Compound, Space group, Theory, Interband ε2 at 0.5 eV, Interband ε2 at 0.75 eV, Interband ε2 at 1 eV, Interband ε2 at 1.25 eV, Interband ε2 at 1.5 eV, Interband ε2 at 2 eV
Ag5SiTe6, C2/m, r2SCAN+rVV10, 98, 64, 32, 17, 11, 8.1